HSE06 gives a neutral As-on-In antisite (As$_\text{In}$) (next to 2 As and 2 P) in orthorhombic InAlPAs (space group Pmm2, no. 25) (periodic cell with 32 atoms) a calculated largest gap near E$_F$ of 0.674 eV and a calculated energy gap between occupied and unoccupied states of 0.674 eV.
HSE03 gives a 2D form of monoclinic Sn$_4$GeSe$_{10}$ (space group C2/m, no. 12) (2-layer-thick film) an electron affinity (EA) of 5.37 eV.
PBEsol gives a neutral Ag self-interstitial (Ag$_\text{i}$) in tetragonal Au$_5$Ag$_4$ (space group I4/mmm, no. 139) (gold-rich, 27 atoms/cell) a defect formation enthalpy ΔH$_f$ of 5.53 eV.
LDA predicts that the (100) surface of tetragonal RbKMgH$_4$ (space group I4mm, no. 107) (t$_{film}$ = 8.1 Å) has an electron affinity (EA) of 0.63 eV.